triclinic Hf2ON2 in P1, triclinic was studied in r²SCAN+SOC, where its spin splitting of the valence band equals 39 meV and its spin-splitting energy ΔE (CB) equals 0.00 meV.
Within r²SCAN+SOC, CsGeH3 in Pnma is found to have a spin splitting of the valence band of 0.00 meV, an α (VB spin splitting) of 0.00 eV Å, a spin-splitting energy ΔE (CB) of 0.00 meV and a CB spin-splitting coefficient α of 0.00 eV Å.